LiMnP (P4/nmm): theory against experiment

Density: calculated: r2SCAN+rVV10 3.18 g/cm³; r2SCAN 3.14 g/cm³; HSE06 3.02 g/cm³; HSE06+D3 3.21 g/cm³ | expt.: 3.05 g/cm³ (LiMnP type, measured density)